Q: What does r2SCAN give for Hf on La's site next to a vacancy of La in hexagonal La2O3 in P-3m1?
A: The association energy for Hf_La (q = +1) + V_La (q = -3) ⇌ (Hf_La–V_La) (q = -2) (positive = bound) is 0.75 eV.

Q: What does r²SCAN+rVV10 with HSE06 band edges give for a F dopant on a S site (F_S) in S3 Zr1 in Cmcm, #63 (Wyckoff position 4c at (0, 0.72, 0.25), growth conditions giving the defect its lowest formation energy)?
A: The formation energy at the VBM for charge state +1 is 0.20 eV and the formation energy at the VBM for charge state -1 is 3.14 eV.

Task: estimate the r²SCAN+rVV10 result for Bi1 Cu1 Gd1 O4 in I4mm, #107.
Answer: net spin moment 0.00 Bohr magnetons per atom

Q: What does HSE06 give for the (100) face of pyrite-type ZnO2 (terminated by O over Zn, from the bulk band edges)?
A: The CBM depth below vacuum is 2.03 eV.